Crystal, Case, Functional, Remark, Ionization energy [eV]
gallium telluride, ultrathin sheet, HSE06@PBE, -, 5.67
gallium selenide, ultrathin sheet, DFT-PBE, -, 5.81
Sn4S3Se, "ultrathin sheet, both in-plane lattice constants changed by +2.25%", HSE06@PBE, doubtful, 4.73
Ga2SeS, ultrathin sheet, DFT (r2SCAN), doubtful, 6.40